crystal & space group & case & functional & remark & result \\
\hline
HfZrO4 & Pc & Rh on Hf's site, net spin 1 μB at charge 0 and 0 μB at charge -1 & r2SCAN & the host also self-traps holes; from an extrapolated curve; such barriers missed their lab check, and real ones can be far lower & classical barrier to hole trapping by the defect in charge state -1, from configuration-coordinate curves 0.13 eV \\
silicon (Si) & - & Au$_\text{Si}$–O$_\text{i}$ pair, overall spin moment 0 μB when the defect charge is +1, 1 μB when it is 0 & HSE06 & from an extrapolated curve; such barriers missed their lab check, and real ones can be far lower & classical barrier for electron capture at charge state +1 (configuration-coordinate diagram) 1.35 eV \\
aluminum nitride (AlN) & - & Sb$_\text{N}$ defect, overall spin moment 1 μB when the defect charge is +1, 0 μB when it is 0 & DD-r²SCAN & the carrier changes its orbital on the way; from an extrapolated curve; such barriers missed their lab check, and real ones can be far lower & classical barrier to hole trapping by the defect in charge state 0, from configuration-coordinate curves 1.03 eV \\
rutile SnO2 & P42/mnm & Hg on Sn's site, net spin 1 μB at charge +1 and 2 μB at charge 0 & HISS & such barriers missed their lab check, and real ones can be far lower & classical barrier for electron capture at charge state +1 (configuration-coordinate diagram) 0.74 eV; E$_{b}$ (Marcus), electron capture, q = +1 1.05 eV; classical barrier to hole trapping by the defect in charge state 0, from configuration-coordinate curves 0.00 eV; Marcus barrier for valence-band hole capture by the 0 charge state 0.00 eV \\
monoclinic hafnium oxide & - & W$_\text{Hf}$–V$_\text{O}$ pair, 3-fold Hf-coordinated O site, mean distance 2.08 Å, total magnetic moment 1 μB for q = +3 and 2 μB for q = +2 & r2SCAN & the spin is unsure; the pair isn't bound at some charges; the host also self-traps holes; such barriers missed their lab check, and real ones can be far lower & classical barrier to hole trapping by the defect in charge state +2, from configuration-coordinate curves 0.42 eV; Marcus barrier for valence-band hole capture by the +2 charge state 0.41 eV \\
anatase titanium dioxide & I4$_{1}$/amd & Zn$_\text{Ti}$ defect, overall spin moment 1 μB when the defect charge is -1, 0 μB when it is -2 & DD-r²SCAN & one charge is never the lowest (negative U); such barriers missed their lab check, and real ones can be far lower & classical barrier for electron capture at charge state -1 (configuration-coordinate diagram) 0.26 eV \\
baddeleyite (zirconia) & - & Pt$_\text{Zr}$ defect, overall spin moment 0 μB when the defect charge is -2, 1 μB when it is -3 & HSE06 & one charge is never the lowest (negative U); such barriers missed their lab check, and real ones can be far lower & classical barrier for electron capture at charge state -2 (configuration-coordinate diagram) 0.25 eV \\
beta-Ga2O3 & C2/m & Zr on Ga's site next to a vacancy of O, on the Ga site with 6 O neighbours at a mean 2.00 Å and the O site with 3 Ga neighbours at a mean 1.87 Å, net spin 1 μB at charge +2 and 0 μB at charge +1, in a metastable form at charge +2 & HISS & one charge is never the lowest (negative U); the pair isn't bound at some charges; the host also self-traps holes; such barriers missed their lab check, and real ones can be far lower & classical barrier to hole trapping by the defect in charge state +1, from configuration-coordinate curves 0.12 eV; Marcus barrier for valence-band hole capture by the +1 charge state 0.07 eV \\
c-indium oxide & - & N$_\text{O}$ defect, overall spin moment 0 μB when the defect charge is +5, 1 μB when it is +4 & HISS & it has rearranged away from the named sites; an unsure charge correction; the same atoms are lower as another defect; from an extrapolated curve; such barriers missed their lab check, and real ones can be far lower & classical barrier for electron capture at charge state +5 (configuration-coordinate diagram) 0.33 eV \\